First-principles data

1. Ga dangling bond with two As and one O back-bond near the Al2O3/Ga-terminated GaAs(001) interface, 0.8 Å into the GaAs from interface 1, the upper cation-terminated (001) face of GaAs against Al2O3, total charge 0, reaction: among the atoms of Ga-H + HF, a step that breaks Ga-H, Al-O, Al-O, O-Al and F-H and forms Ga-O, O-Al, O-Al, Al-F, Al-F, Al-O, Al-O and H-H: HSE (remark: one path at one site in one model; the start was held apart, and is no minimum; the products have a lower arrangement; not checked against measurements) reaction energy (negative = exothermic) -1.22 eV